Pd2Sb (Cmc21): theory against experiment

### Density
| source | value | notes |
|---|---|---|
| PBEsol | 10.82 g/cm³ | calculated |
| r2SCAN | 10.53 g/cm³ | calculated |
| r2SCAN+rVV10 | 10.69 g/cm³ | calculated |
| LDA | 11.09 g/cm³ | calculated |
| measured | 10.694 g/cm³ | naldrettite, calculated from X-ray cell |